{"formula": "strontium", "case": "(10-10) thin film, about 7 Å thick", "xc": "vdW-DF2", "work function Φ [eV]": 1.23}
{"formula": "MoAlB MAB phase", "case": "(001) slab, 9.3 Å film", "xc": "WC", "work function Φ [eV]": 4.17}
{"formula": "TaWMo", "case": "(100) thin film, about 8 Å thick (on the ordered crystal's own axes), with Nb for the outermost Mo", "xc": "r2SCAN", "work function Φ [eV]": 3.96}
{"formula": "rhombohedral antimony", "case": "(0001) slab, 7.3 Å film", "xc": "PW91", "work function Φ [eV]": 4.33, "observed": "Sb (rhombohedral, R-3m): work function = 4.6 eV"}
{"formula": "β-lithium aluminide", "case": "(110) slab, 6.7 Å film", "xc": "r2SCAN", "work function Φ [eV]": 4.13}
{"formula": "GeSb2Se2Te2", "case": "neutral Ge on the Sb site (Ge_Sb) (next to 6 Te) in a sheet, 28-atom cell", "xc": "PBEsol", "remark": "doubtful", "work function Φ [eV]": 5.68}
{"formula": "full-Heusler LiPd2Ge", "case": "(110) slab, 4.2 Å film", "xc": "LDA", "work function Φ [eV]": 4.28}
{"formula": "RuCuAl2", "sg": "#123", "case": "(110) slab, 6.4 Å film", "xc": "PBE", "work function Φ [eV]": 4.70}
{"formula": "rutile-type tungsten dioxide", "case": "(001) slab, 6.8 Å film", "xc": "LDA+SOC", "work function Φ [eV]": 4.41, "observed": "WO2 (P21/c): work function = 4.95 eV"}
{"formula": "ordered W0.5Mo0.5Si2", "sg": "#12", "case": "(100) slab, 11.8 Å film", "xc": "PBEsol", "work function Φ [eV]": 4.58}
{"formula": "LaPt2GeSi", "case": "(010) thin film, about 11 Å thick ({100} on the underlying tetragonal axes), with Lu for the outermost La", "xc": "BLYP", "work function Φ [eV]": 3.93}
{"formula": "CuZnS2", "sg": "Pmc21", "case": "(010) surface, 13.0 Å film", "xc": "PBE+D3", "work function Φ [eV]": 5.64}
{"formula": "S-phase MgCuAl2", "case": "(001) slab, 14.1 Å film", "xc": "PBEsol", "work function Φ [eV]": 4.31}
{"formula": "HfNi2Sb", "sg": "P63/mmc", "case": "(10-10) surface, 3.7 Å film", "xc": "RPBE", "work function Φ [eV]": 3.05}
{"formula": "PdAl2", "case": "(111) thin film, about 14 Å thick, with Sc for the outermost Al", "xc": "PBE", "work function Φ [eV]": 2.91}
{"formula": "Janus PtSSe", "case": "two-dimensional crystal, 4 layers", "xc": "r2SCAN", "remark": "doubtful", "work function Φ [eV]": 5.83}